Calculated properties

formula  space group  method  result  expt.
Au₂MgF₈  P2₁/c  DFT-HSE06  calculated lowest direct bandgap 4.20 eV  -
Rb2NaGdH6  Fm-3m  DFT-HSE06  calculated lowest direct bandgap 3.84 eV; calculated band gap in the presence of spin-orbit coupling 3.46 eV  -
TiGe3Si8N16  Pm  DFT-HSE06  calculated lowest direct bandgap 3.56 eV; calculated band gap in the presence of spin-orbit coupling 3.37 eV; D_calc 3.82 g cm⁻³; E_compound − E_competing phases 39 meV/atom  -
In₂SbS₂  P3̄m1  DFT-HSE06  calculated lowest direct bandgap 0.13 eV; calculated band gap in the presence of spin-orbit coupling 0.00 eV  -
Mg3Co2F12  P-421m  DFT-HSE06  calculated lowest direct bandgap 4.33 eV  -
SnO₂  P321  DFT-HSE06  calculated lowest direct bandgap 2.89 eV  SnO2 (P42/mnm): band gap 3.5 eV (n-type electrode)
InZnS₂Cl  I4̄  DFT-HSE06  calculated lowest direct bandgap 3.02 eV; calculated band gap in the presence of spin-orbit coupling 2.99 eV; D_calc 3.66 g cm⁻³; E_compound − E_competing phases 19 meV/atom  -
Pa₃RbO₈  P3̄m1  r²SCAN+rVV10  calculated lowest direct bandgap 3.22 eV  -